Calculated properties

DFT-PBEsol predicts that Ba4SbTe2Br [I4/mmm] (remark: without LO-TO splitting) has a highest phonon wavenumber at q = 0 (without LO–TO splitting) of 112 1/cm.
MACE-MPA-0 (machine-learned potential) gives Zn3Al [P4/mmm, #123] (remark: without LO-TO splitting) a highest phonon wavenumber at q = 0 (without LO–TO splitting) of 195 1/cm.
SevenNet-0 (machine-learned potential) predicts that Al3PAs2 [Cmc21] (remark: without LO-TO splitting) has a highest phonon wavenumber at q = 0 (without LO–TO splitting) of 388 1/cm.
PET-OMat-S (machine-learned potential) predicts that VMoSi [P-62m] (remark: without LO-TO splitting) has a highest phonon wavenumber at q = 0 (without LO–TO splitting) of 481 1/cm.
PET-OMat-S (machine-learned potential) gives Ba3Au2Ge4 [C2/m, #12] (remark: without LO-TO splitting) a highest phonon wavenumber at q = 0 (without LO–TO splitting) of 208 1/cm.
PET-OMat-S (machine-learned potential) predicts that ZrNi2Ge3 [I4/mmm, #139] (remark: without LO-TO splitting) has a highest phonon wavenumber at q = 0 (without LO–TO splitting) of 334 1/cm.
DFT-PBEsol gives Mg2Zn2Al [P4/mbm, #127] (remark: without LO-TO splitting) a highest phonon wavenumber at q = 0 (without LO–TO splitting) of 282 1/cm.
DFT-PBEsol predicts that MoNi2 [Cmcm] (remark: without LO-TO splitting) has a highest phonon wavenumber at q = 0 (without LO–TO splitting) of 283 1/cm.
DFT-PBEsol predicts that Ca3La4 [I4/mmm, #139] (remark: without LO-TO splitting) has a highest phonon wavenumber at q = 0 (without LO–TO splitting) of 151 1/cm.
DFT (LDA) gives Sr2AgZn [P4/mmm, #123] (remark: without LO-TO splitting) a highest phonon wavenumber at q = 0 (without LO–TO splitting) of 137 1/cm.
MACE-MPA-0 (machine-learned potential) gives Pb6Se5 [C2/m, #12] (remark: without LO-TO splitting) a highest phonon wavenumber at q = 0 (without LO–TO splitting) of 134 1/cm.
DFT-PBEsol predicts that Pd2Cu2Sn [C2/m, #12] (remark: without LO-TO splitting) has a highest phonon wavenumber at q = 0 (without LO–TO splitting) of 206 1/cm.
DFT-PBEsol gives Pd8Ga2Ge [Immm, #71] (remark: without LO-TO splitting) a highest phonon wavenumber at q = 0 (without LO–TO splitting) of 235 1/cm.
DFT-PBEsol predicts that SrSnS3 [R-3, #148] (remark: without LO-TO splitting) has a highest phonon wavenumber at q = 0 (without LO–TO splitting) of 321 1/cm.
MEAM (force field) predicts that CoCu3 [C2/m, #12] (remark: without LO-TO splitting) has a highest phonon wavenumber at q = 0 (without LO–TO splitting) of 235 1/cm.
PET-MAD-S 1.6+D3(BJ) (machine-learned potential) predicts that CdAt2 [R-3m] (remark: without LO-TO splitting) has a highest phonon wavenumber at q = 0 (without LO–TO splitting) of 114 1/cm.
MACE-MPA-0 (machine-learned potential) predicts that BaBi2O6 [Fddd, #70] (remark: without LO-TO splitting) has a highest phonon wavenumber at q = 0 (without LO–TO splitting) of 570 1/cm.
DFT-PBEsol gives InGa2B2P5 [R3m, #160] (remark: without LO-TO splitting) a highest phonon wavenumber at q = 0 (without LO–TO splitting) of 719 1/cm.
PET-OMat-S (machine-learned potential) gives CoCuSn2 [P-6m2, #187] (remark: without LO-TO splitting) a highest phonon wavenumber at q = 0 (without LO–TO splitting) of 222 1/cm.
MACE-MPA-0 (machine-learned potential) gives CaNi4Sb2 [P42/mnm] (remark: without LO-TO splitting) a highest phonon wavenumber at q = 0 (without LO–TO splitting) of 224 1/cm.
DFT-PBEsol predicts that KGeF2Cl [P21/m] (remark: without LO-TO splitting) has a highest phonon wavenumber at q = 0 (without LO–TO splitting) of 538 1/cm.
PET-OMAD-S (machine-learned potential) gives Ga3Al2N2As3 [R3m, #160] (remark: without LO-TO splitting) a highest phonon wavenumber at q = 0 (without LO–TO splitting) of 606 1/cm.
DFT-PBEsol gives Zr2NbIn [P4/mmm] (remark: without LO-TO splitting) a highest phonon wavenumber at q = 0 (without LO–TO splitting) of 199 1/cm.
vdW-DF2 predicts that MgSnGe2O6 [R3] (remark: without LO-TO splitting) has a highest phonon wavenumber at q = 0 (without LO–TO splitting) of 578 1/cm.
DFT-PBEsol predicts that ordered Sc0.2In0.8N [Cm, #8] (remark: without LO-TO splitting) has a highest phonon wavenumber at q = 0 (without LO–TO splitting) of 596 1/cm.
PET-MAD-S 1.6 (machine-learned potential) predicts that NbPdGa [I4mm, #107] (remark: without LO-TO splitting) has a highest phonon wavenumber at q = 0 (without LO–TO splitting) of 245 1/cm.
PET-MAD-S 1.6+D3(BJ) (machine-learned potential) gives SrIn2N2 [P6_3/mmc, #194] (remark: without LO-TO splitting) a highest phonon wavenumber at q = 0 (without LO–TO splitting) of 517 1/cm.
DFT-PBEsol gives Fe2Pt2Ni5 [C2/m, #12] (remark: without LO-TO splitting) a highest phonon wavenumber at q = 0 (without LO–TO splitting) of 298 1/cm.
rVV10 gives V2Te3 [C2/m, #12] (remark: without LO-TO splitting) a highest phonon wavenumber at q = 0 (without LO–TO splitting) of 285 1/cm.
DFT (r2SCAN) predicts that Tl2WCl4Br2 [C2/m, #12] (remark: without LO-TO splitting) has a highest phonon wavenumber at q = 0 (without LO–TO splitting) of 341 1/cm.
DFT (r2SCAN) gives Mn2Co3Si [Cmmm, #65] (remark: without LO-TO splitting) a highest phonon wavenumber at q = 0 (without LO–TO splitting) of 362 1/cm.
DFT (r2SCAN) predicts that CoNiCu [P4mm, #99] (remark: without LO-TO splitting) has a highest phonon wavenumber at q = 0 (without LO–TO splitting) of 286 1/cm.